Calculated properties

| Crystal | Case | Theory | Remark | Result |
|---|---|---|---|---|
| gas-phase reaction Al(Me-amd)(CH3)2 → Al(Me-amd) + C2H6 | Me-amd: N,N'-dimethylacetamidinate | RPBE//PBE0-D3(BJ) | not checked against measurements | heat of reaction, ΔH, at 298 K 151.6 kJ mol⁻¹ |
| the gas-phase reaction WO2Cl2 + H2 → WO2HCl + HCl | - | ωB97M-V//PBE0-D3(BJ) | not checked against measurements | ΔrH(298 K) 109.6 kJ mol⁻¹; reaction Gibbs energy, Δ<sub>r</sub>G, at T = 298 K and p = 1 bar 100 kJ mol⁻¹; reaction Gibbs energy, Δ<sub>r</sub>G, at T = 500 K and p = 1 bar 93 kJ mol⁻¹; reaction Gibbs energy, Δ<sub>r</sub>G, at T = 700 K and p = 1 bar 88 kJ mol⁻¹ |
| the gas-phase reaction CH3CH2I → C2H4 + HI | - | RPBE//PBE0-D3(BJ) | not checked against measurements | heat of reaction, ΔH, at 298 K 74.1 kJ mol⁻¹ |
| the gas-phase reaction SiH3(NEt2) → SiH3(NHEt) + C2H4 | - | PBE0-D3(BJ) | not checked against measurements | ΔrH(298 K) 85.6 kJ mol⁻¹; reaction entropy at 298 K and 1 bar 163 J/(mol K) |
| gas-phase reaction cyclo[C(CH3)(SiI3)CHCHCHCH] → MeCp + SiI3 | - | ωB97M-V//PBE0-D3(BJ) | not checked against measurements | heat of reaction, ΔH, at 298 K 268.4 kJ mol⁻¹ |
| the gas-phase reaction CH3CH2OH + Si(O)(OSiH3)3 → CH3CHOH + Si(OH)(OSiH3)3 | second reactant: a molecular model of a non-bridging oxygen, which is an Si-O radical; surface modeled: silica | ωB97M-V//ωB97X-D3(BJ) | not checked against measurements | reaction enthalpy ΔH<sub>r</sub> (298 K) -115.4 kJ mol⁻¹; reaction free energy ΔG at 100 °C and 1 bar -116.8 kJ mol⁻¹; reaction free energy ΔG at 200 °C and 1 bar -117.9 kJ mol⁻¹; reaction free energy ΔG at 300 °C and 1 bar -119.1 kJ mol⁻¹; reaction free energy ΔG at 400 °C and 1 bar -120.6 kJ mol⁻¹ |
| gas-phase reaction Pb(OEt)2 → Pb(OH)(OEt) + C2H4 | - | ωB97M-V//PBE0-D3(BJ) | not checked against measurements | ΔrH(298 K) 51.8 kJ mol⁻¹; reaction Gibbs energy, Δ<sub>r</sub>G, at T = 298 K and p = 1 bar 5 kJ mol⁻¹; reaction Gibbs energy, Δ<sub>r</sub>G, at T = 500 K and p = 1 bar -29 kJ mol⁻¹; reaction Gibbs energy, Δ<sub>r</sub>G, at T = 700 K and p = 1 bar -64 kJ mol⁻¹ |
| gas-phase reaction MoCp2H2 → MoCp2 + H2 | - | CCSD(T)//PBE0-D3(BJ) | not checked against measurements | ΔrH(298 K) 129.9 kJ mol⁻¹ |
| addition reaction RuOF<sub>4</sub> + NH<sub>3</sub> → Ru(NH<sub>2</sub>)(OH)F<sub>4</sub> in the gas phase | - | r²SCAN-D4//ωB97X-D3(BJ) | not checked against measurements; spin-contaminated | reaction enthalpy ΔH<sub>r</sub> (298 K) -44.8 kJ mol⁻¹ |
| gas-phase reaction BH2Br → BHBr + H | - | r²SCAN+rVV10//PBE0-D3(BJ) | not checked against measurements | heat of reaction, ΔH, at 298 K 413.8 kJ mol⁻¹ |
| the gas-phase oxidative addition IrCp + SiH2Cl2 → IrH(SiHCl2)Cp | - | PW6B95-D3(BJ)//ωB97X-D3(BJ) | the same calculation in ωB97M-V missed its lab check on transition metals' reaction enthalpies; strong spin-orbit coupling is left out | reaction enthalpy ΔH<sub>r</sub> (298 K) -356.1 kJ mol⁻¹ |
| the gas-phase oxidative addition RhCl(CO) + SiH4 → RhH(SiH3)Cl(CO) | - | PW6B95-D3(BJ)//ωB97X-D3(BJ) | the same calculation in ωB97M-V missed its lab check on transition metals' reaction enthalpies | reaction enthalpy ΔH<sub>r</sub> (298 K) -166.0 kJ mol⁻¹ |
| the gas-phase protolysis Cu(acac)2 + N2H4 → Cu(NH2NH)(acac) + Hacac | Hacac: acetylacetone (enol), acac: acetylacetonate | PBE0-D3(BJ)//ωB97X-D3(BJ) | the same calculation in ωB97M-V missed its lab check on transition metals' reaction enthalpies | reaction enthalpy ΔH<sub>r</sub> (298 K) 68.0 kJ mol⁻¹ |
| the gas-phase abstraction WCl5 + SiH3 → WCl4 + SiH3Cl | - | PW6B95-D3(BJ)//ωB97X-D3(BJ) | the same calculation in ωB97M-V missed its lab check on transition metals' reaction enthalpies; strong spin-orbit coupling is left out | reaction enthalpy ΔH<sub>r</sub> (298 K) -193.9 kJ mol⁻¹ |
| the gas-phase reaction Ir(iPr-amd)(chd) + NH3 → Ir(NH2)(chd) + HiPr-amd | chd: 1,3-cyclohexadiene, iPr-amd: N,N'-diisopropylacetamidinato | r²SCAN-D4//PBE0-D3(BJ) | not checked against measurements | ΔrH(298 K) 89.3 kJ mol⁻¹ |
| gas-phase SiH4 activation by RhCl3 through oxidative addition to yield RhH(SiH3)Cl3 | - | CCSD(T)//ωB97X-D3(BJ) | the same calculation in ωB97M-V missed its lab check on transition metals' reaction enthalpies; a ground state's spin is unsure; a species has a lower, rearranged form; the bond is only partly broken in the product | reaction enthalpy ΔH<sub>r</sub> (298 K) -87.7 kJ mol⁻¹ |
| gas-phase reaction MoCl5 + cyclo[CH2SiH2CH2SiH2] → Mo(CH2SiH2CH2SiH2Cl)Cl4 | second reactant: a molecular model of a carbosilane ring of two Si; surface modeled: a low-k organosilicate | PBE0-D3(BJ)//ωB97X-D3(BJ) | not checked against measurements | reaction enthalpy ΔH<sub>r</sub> (298 K) -124.4 kJ mol⁻¹ |
| gas-phase reaction Lu(OiPr)3 → LuH(OiPr)2 + Me2CO | - | r²SCAN-D4//PBE0-D3(BJ) | not checked against measurements | ΔrH(298 K) 217.3 kJ mol⁻¹ |
| gas-phase reaction ZrCl3(NHiPr) → ZrHCl3 + HN=CMe2 | - | ωB97M(2)//PBE0-D3(BJ) | not checked against measurements | ΔrH(298 K) 219.4 kJ mol⁻¹ |
| bimolecular gas-phase abstraction step SiH<sub>3</sub> + ScCl<sub>3</sub> → SiH<sub>3</sub>Cl + ScCl<sub>2</sub> | - | PBE0-D3(BJ)//ωB97X-D3(BJ) | the same calculation in ωB97M-V missed its lab check on transition metals' reaction enthalpies | reaction enthalpy ΔH<sub>r</sub> (298 K) 51.1 kJ mol⁻¹ |
| the gas-phase ligand exchange Pt(CH2CHCH2)2 + SiH2Cl2 → Pt(CH2CHCH2)Cl + SiH2ClCH2CHCH2 | - | PBE0-D3(BJ)//ωB97X-D3(BJ) | not checked against measurements | reaction enthalpy ΔH<sub>r</sub> (298 K) 65.2 kJ mol⁻¹ |
| gas-phase reaction SiHCl3 → SiHCl2 + Cl | - | ωB97M(2)//PBE0-D3(BJ) | not checked against measurements | heat of reaction, ΔH, at 298 K 463.4 kJ mol⁻¹ |
| protolytic elimination of CH<sub>3</sub>CHCH<sub>2</sub> from Pt(CH<sub>2</sub>CHCH<sub>2</sub>)<sub>2</sub> + N<sub>2</sub>H<sub>4</sub> to form Pt(CH<sub>2</sub>CHCH<sub>2</sub>)(NH<sub>2</sub>NH) in the gas phase | - | r²SCAN-D4//ωB97X-D3(BJ) | the same calculation in ωB97M-V missed its lab check on transition metals' reaction enthalpies | reaction enthalpy ΔH<sub>r</sub> (298 K) 29.8 kJ mol⁻¹ |
| silyl-transfer reaction AlH(CH<sub>3</sub>)<sub>2</sub> + Si<sub>2</sub>H<sub>6</sub> → Al(SiH<sub>3</sub>)(CH<sub>3</sub>)<sub>2</sub> + SiH<sub>4</sub> in the gas phase | - | r²SCAN-D4//ωB97X-D3(BJ) | not checked against measurements | reaction enthalpy ΔH<sub>r</sub> (298 K) -2.5 kJ mol⁻¹ |